When hexagonal PrCdGa (space group P6̄2m) is calculated with r2SCAN, the average volume per atom is 24.1 Å3/atom.

We ran r2SCAN+rVV10 on Pnma ZrPtGe(100) deposited on Pnma CaZrO₃(001) (remark: this method failed a lab check: work of separation) and found that its work of separation (WoS) is 2.15 J m⁻².

We ran r2SCAN+rVV10 with HSE06 band edges on 1L-PtS₂ in contact with Ti₃C₂Cl₂ (remark: this method failed a lab check: a barrier's change between two contacts, against spectra) and found that its Schottky barrier height for electrons is 0.441 eV and its Schottky barrier height for holes is 2.21 eV.

When P63mc GaN(10-10) on P3221 SiO2(10-10) is calculated with r2SCAN+rVV10, the minimum interfacial distance is 1.79 Å.

We ran r2SCAN on tetragonal Li₃Ga₂BTe₂S₄ (space group I4̄2d) and found that its total magnetic moment per atom is 0.00 μ_B/atom.

We ran r2SCAN+rVV10 on I4/m Ti₅Te₄(110) deposited on Fm3̄m KCl(100) (remark: this method failed a lab check: work of separation) and found that its work of separation (WoS) is 0.262 J m⁻².

We ran r2SCAN+rVV10 with HSE06 band edges on a Fm3̄m RbCl(100)/F4̄3m InSb(100) junction and found that its valence band step from the substrate to the film is -3.67 eV and its conduction band step from the substrate to the film is 2.40 eV.

When P6̄m2 TaN(101̄1) deposited on P6₃/m Si₃N₄(101̄0) is calculated with r2SCAN+rVV10 (remark: this method failed a lab check: work of separation), the work of separation (WoS) is 4.50 J m⁻².

We ran r2SCAN+rVV10 on P4/mmm TiAl(110) deposited on P6̄m2 TaN(101̄0) and found that its work of separation (WoS) is 3.66 J m⁻², its minimum interfacial distance is 1.91 Å and its work function of the film minus that of the substrate is -1.36 eV.

When Rh₃Hf in contact with a-Al₂O₃ is calculated with r2SCAN with HSE06 band edges (remark: a learned potential made the glass; doubtful), the Schottky barrier height for holes is 4.01 eV.

When Fm3̄m KF(100) deposited on I4₁/a AgTcO₄(001) is calculated with r2SCAN+rVV10, the work of separation (WoS) is 0.440 J m⁻², the minimum interfacial distance is 2.43 Å and the interfacial dipole energy is -1.91 eV.

We ran r2SCAN+rVV10 with HSE06 band edges on Fm-3m ThO2(110) on I-42d CuInS2(110) and found that its valence band step from the substrate to the film is -2.78 eV and its conduction band step from the substrate to the film is 2.06 eV.